According to HSE06, interstitial H near the interface of SiO2 on Si(001) under 1.5% biaxial compression (5.7 Å from interface 1 in a-SiO<sub>2</sub>, bonded to 1 O for q = +1 and to 1 Si for q = -1) (remark: one site in one model; one charge is only metastable; this method missed its lab check) has a defect level (+1/0) above E<sub>V</sub> of silicon of 1.58 eV, a CTL (+1/0) depth below the Si CBM of -0.63 eV, a (+1/0) charge transition level above the VBM of amorphous SiO<sub>2</sub> of 5.44 eV and an E<sub>C</sub> − E<sub>t</sub> (+1/0, a-SiO<sub>2</sub>) of 2.04 eV. At the TASK level, a Si dangling bond (backed by two Si and one O) near the interface of HfO2 on Si(001) (0.5 Å into the Si from interface 1, the upper (001) face of Si against HfO2) (remark: one site in one model; one charge is only metastable; the same calculation in HSE06 failed its lab check) shows a defect level (+1/0) above E<sub>V</sub> of silicon of -0.03 eV. At the r2SCAN level, N vacancy close to the Si(111)/Si<sub>3</sub>N<sub>4</sub> interface (3-coordinated site (all Si) in amorphous Si<sub>3</sub>N<sub>4</sub>, 2.9 Å away from interface 2) (remark: one site in one model; one charge is only metastable; the same calculation in HSE06 missed its lab check) shows a defect level (+1/0) above E<sub>V</sub> of silicon of 0.89 eV. According to HSE06, H_i near the interfaces of the HfO<sub>2</sub>/SiO<sub>2</sub>/Si(110) stack (1.7 Å into the amorphous SiO2 from interface 4, the lower (110) face of Si against SiO2, bonded to 1 O at charge +1, bonded to 2 Hf at charge -1) (remark: one site in one model; its depth differs with its charge; this method missed its lab check) has a defect level (+1/-1) above E<sub>V</sub> of silicon of 0.92 eV, a CTL (+1/-1) depth below the Si CBM of 0.20 eV, a (+1/-1) charge transition level above the VBM of amorphous HfO<sub>2</sub> of 3.51 eV, an E<sub>C</sub> − E<sub>t</sub> (+1/-1, a-HfO<sub>2</sub>) of 2.04 eV, a (+1/-1) charge transition level above the VBM of amorphous SiO<sub>2</sub> of 4.40 eV and an E<sub>C</sub> − E<sub>t</sub> (+1/-1, a-SiO<sub>2</sub>) of 3.07 eV.